Computed values

Task: estimate the MACE-MPA-0 (machine-learned potential) result for Ti5Ge3Se (space group #193).
Answer: modulus of rigidity (Hill average) 75.65 GPa, Hill-averaged Young's modulus 195.2 GPa, elastic stiffness c11 271.6 GPa, elastic stiffness c12 112.1 GPa, elastic stiffness c13 102.2 GPa and elastic stiffness c33 226.8 GPa

Q: What does PET-MAD-S 1.6 (machine-learned potential) give for Ga4In3P3Sb4 (space group #160)?
A: The modulus of rigidity (Hill average) is 28.26 GPa, the Hill-averaged Young's modulus is 71.91 GPa, the elastic stiffness c11 is 89.49 GPa, the elastic stiffness c12 is 32.34 GPa, the elastic stiffness c13 is 29.50 GPa and the elastic stiffness c33 is 113.7 GPa.